Computed values

Q: What does PBEsol give for BaCO3 in R32?
A: The E − E(P63/mmc) is -26.68 meV/atom.

Task: estimate the SCAN result for PdSb in F-43m, cubic (remark: doubtful: it includes the strain energy of another functional's geometry).
Answer: E − E(P63/mmc) 355.4 meV/atom

Task: estimate the r2SCAN+rVV10 result for ZrN in P-6m2 (remark: doubtful: it includes the strain energy of another functional's geometry).
Answer: E − E(P63/mmc) 361.2 meV/atom

Task: estimate the PET-OMat-S (machine-learned potential) result for δ′-NbN (started as NiAs type).
Answer: E − E(P63/mmc) 135.0 meV/atom